With DD-r²SCAN, we obtain for O-site S (S_O) in baddeleyite-type hafnium dioxide (3-coordinate O site, mean O–Hf bond length 2.08 Å, spin-only moments 0 μB (charge 0) and 1 μB (charge -1)) (remark: from an extrapolated curve; such barriers missed their lab check, and real ones can be far lower) a classical capture barrier from the configuration-coordinate curves (electron capture at charge 0) of 0.03 eV and a Marcus capture barrier (electron capture at charge 0) of 0.05 eV.